With r2SCAN meta-GGA, we obtain for a CaCN2(11-20) slab (space group R-3m, #166) (7.4 Å film) a computed band gap of 3.4 eV.

With AM05, we obtain for Ta2NbVSe16 (space group I422) (remark: doubtful: it includes the strain energy of another functional's geometry) a formation energy of -0.5 eV/atom.

When ZnS (sphalerite, F-43m) is measured, the formation enthalpy is -206.9 kJ/mol (298 K). With r2SCAN meta-GGA, we obtain for hexagonal ZnS a formation energy of -1.0 eV/atom.

With DFT (PBE), we obtain for Y4AlGaN6 (space group R3, #146) a mean electron effective mass of 0.35 m_e.

Calculations on an atomically thin sheet of Sn2SiGeSe6S2 with DFT (PBE) yield an energy of mixing from Sn2SiGeSe8 and Sn2SiGeS8 as such sheets of 3.648 meV/atom.

Calculations on a Ti2IrNiGe2(100) slab (space group Pmn21, #31) (3.9 Å film) with r2SCAN meta-GGA yield a density of states within about 0.2 eV of the Fermi level of 0.787 states/eV per atom.

Calculations on a L12 Pt3Mn(111) slab (11.3 Å film) with r2SCAN meta-GGA yield a surface energy of 1.8 J/m2.

With PBE+D3(BJ), we obtain for TiSSe (space group P3m1) a lattice constant a of 3.415 Å and a lattice constant c of 5.739 Å.

Calculations on a CdZnTe2(11-20) slab (space group P3m1, #156) (9.0 Å film) with HSE06@PBE yield an ionization energy of 5.9 eV.

Calculations on ScGa2AlO6 (space group Cm, #8) with MACE-MPA-0 (machine-learned potential) yield a volume of 11 Å³/atom.

Calculations on the (100) surface of HgMg4Te5 (space group I-4) (15.3 Å film) with RPBE yield an electron affinity of 4.7 eV.

Calculations on TaVS5 (space group Pmm2, #25) with PBE+D3(BJ) yield a volume of 24 Å³/atom.

Calculations on a RbPb2AsBr2(11-20) slab (space group P-6m2, #187) (6.4 Å film) with r2SCAN meta-GGA yield a computed smallest direct gap of 0.884 eV.

With DFT (PBEsol), we obtain for a rutile-type CrO2(100) slab (8.8 Å film) a mean distance to the nearest neighbour of 1.822 Å, a distance between the film's outermost nuclei of 8.387 Å and a shortest distance between two atoms of 1.760 Å.

With optB88-vdW, we obtain for a Ta2NbC3(10-11) slab (space group P-62m, #189) (10.0 Å film) a computed band gap of 0.0 eV.

With DFT (PBE), we obtain for a neutral Ge vacancy (4-fold site) in Ge5SiN8 (space group R-3m) (28-atom cell, from the pure elements) (remark: doubtful: it includes the strain energy of another functional's geometry) a formation energy of 7.8 eV.

Calculations on an InGaPSb(11-20) slab (space group P3m1, #156) (6.3 Å film) with DFT (PBEsol) yield a mean distance to the nearest neighbour of 2.488 Å, a distance between the film's outermost nuclei of 5.117 Å and a shortest distance between two atoms of 2.344 Å.

With rev-vdW-DF2, we obtain for a MoReS2Te2(110) slab (space group Imm2, #44) (10.2 Å film) an electron affinity of 4.5 eV.

With r2SCAN meta-GGA, we obtain for AgCuAl3 (space group P3m1) a density of states within about 0.2 eV of the Fermi level of 0.248 states/eV per atom.

When undoped SiO2 (phase not stated) is measured, the band gap is 9.0 eV (300 K). Calculations on Sn substituting for Si in SiO2 (space group P6322) (1 in 12) with PBE0@PBE yield a computed widest gap near the Fermi level of 6.726 eV and a computed gap between filled and empty levels of 6.726 eV.

Calculations on PtNiGe2 (space group Pmn21, #31) with DFT (PBE) yield a volume of 15 Å³/atom.

Calculations on an atomically thin sheet of Cu3Bi2 (space group P-3m1, #164) (2 layers) with PBE+D3(BJ) yield a cleavage energy of 0.8 J/m2.

With DFT (PBE), we obtain for a Ta3CN2(010) slab (space group Amm2, #38) (9.2 Å film) a surface energy of 3.1 J/m2.

With revTPSS, we obtain for Si_Sn (q = 0) in Sn2SiGeO8 (space group Immm, #71) (24-atom cell, from the pure elements) a formation energy of -1.8 eV.

With DFT (PBEsol), we obtain for CsKY2Cd2N4 (space group I-42m, #121) a density of 4.541 g/cm³, a mean distance to the nearest neighbour of 2.441 Å, a lattice constant a of 5.898 Å, a lattice constant c of 13.26 Å, a mean distance from Cs to its 6 nearest neighbours of 3.222 Å and a mean distance from K to its 6 nearest neighbours of 3.153 Å.

With r2SCAN meta-GGA, we obtain for a sheet of InSb3Te6 (remark: doubtful) an ionization energy of 4.9 eV.

Calculations on PtCuAl4 (space group R-3m, #166) with r2SCAN+SOC (remark: doubtful: it includes the strain energy of another functional's geometry) yield a formation energy of -0.6 eV/atom.

Experimentally, undoped C (diamond, Fd-3m) has a band gap of 5.4 eV (0 K). Calculations on F_C in 3R graphite (C) (1 in 32) with rev-vdW-DF2 yield a computed widest gap near the Fermi level of 0.280 eV and a computed gap between filled and empty levels of 0.000 eV.

With PET-MAD-S 1.6 (machine-learned potential), we obtain for Mg2CdPbF8 (space group I4/mmm, #139) a formation energy of -3.0 eV/atom.

Calculations on a HfNiSi2(100) slab (space group Pmn21, #31) (7.7 Å film) with PET-OMat-S (machine-learned potential) yield a surface energy of 1.3 J/m2.

With HSE06@PBE, we obtain for an atomically thin sheet of 3R-ZrCl2 (space group R3m, #160) (1 layer) an electron affinity of 2.6 eV.

Calculations on a Ge3Si(11-20) slab (space group P3m1, #156) (8.0 Å film, hydrogen-capped) with HSE06 hybrid DFT yield a computed band gap of 2.1 eV.